At the r2SCAN+rVV10 level, Ti adatom on free-standing monolayer GaSe (remark: the same atoms are lower as another defect; not checked against measurements) shows a neutral defect formation energy (hcp titanium reference) of 2.19 eV.